AlGa2Sr8 (#12)
functional: DFT-r2SCAN
mean atoms-in-molecules (AIM) basin volume for Sr: 27.8 Å^3
mean atoms-in-molecules (AIM) basin volume for Ga: 65.1 Å^3
mean atoms-in-molecules (AIM) basin volume for Al: 75.0 Å^3

BNb4Ni (#124)
functional: DFT-r2SCAN
mean atoms-in-molecules (AIM) basin volume for Nb: 15.4 Å^3
mean atoms-in-molecules (AIM) basin volume for Ni: 14.6 Å^3
mean atoms-in-molecules (AIM) basin volume for B: 11.6 Å^3

Cr2Pd9Sn (#123)
functional: DFT-r2SCAN
mean atoms-in-molecules (AIM) basin volume for Cr: 10.8 Å^3
mean atoms-in-molecules (AIM) basin volume for Pd: 16.1 Å^3
mean atoms-in-molecules (AIM) basin volume for Sn: 15.2 Å^3

Al3Ca2Zn2 (#12)
functional: DFT-r2SCAN
mean atoms-in-molecules (AIM) basin volume for Ca: 14.7 Å^3
mean atoms-in-molecules (AIM) basin volume for Zn: 25.5 Å^3
mean atoms-in-molecules (AIM) basin volume for Al: 21.3 Å^3

Mg2RhSi2 (#12)
functional: DFT-r2SCAN
mean atoms-in-molecules (AIM) basin volume for Mg: 6.3 Å^3
mean atoms-in-molecules (AIM) basin volume for Rh: 24.5 Å^3
mean atoms-in-molecules (AIM) basin volume for Si: 23.2 Å^3

NiRh3Y2 (#166)
functional: DFT-r2SCAN
mean atoms-in-molecules (AIM) basin volume for Y: 14.5 Å^3
mean atoms-in-molecules (AIM) basin volume for Ni: 14.2 Å^3
mean atoms-in-molecules (AIM) basin volume for Rh: 19.4 Å^3

Ba4Ag3Zn (Pmm2)
functional: DFT-r2SCAN
mean atoms-in-molecules (AIM) basin volume for Ba: 34.6 Å^3
mean atoms-in-molecules (AIM) basin volume for Ag: 38.7 Å^3
mean atoms-in-molecules (AIM) basin volume for Zn: 35.9 Å^3

IrGe2 (Pnnm)
functional: DFT-r2SCAN
mean atoms-in-molecules (AIM) basin volume for Ir: 19.8 Å^3
mean atoms-in-molecules (AIM) basin volume for Ge: 15.8 Å^3